Calculated properties

With SevenNet-0 (machine-learned potential), we obtain for monoclinic zirconium cobalt silicide Zr2CoSi2 (C2/m) (+1.5% uniaxial strain along [001], other dimensions held) an E(ε) − E(0) of 2.478 meV/atom and an applied uniaxial stress (σ > 0 for tension) of 3.235 GPa.